{"formula": "trigonal LaPtSbO6", "sg": "P312, No. 149", "case": "(0001) biaxial strain, ε = -0.8%", "xc": "DFT (r2SCAN)", "lowest zone-center optical phonon frequency (negative if imaginary) [cm-1]": 119.0, "direction-averaged optical dielectric constant": 4.495, "long-wavelength refractive index n∞ averaged over polarisation directions": 2.120, "double refraction (ne − no)": -0.192}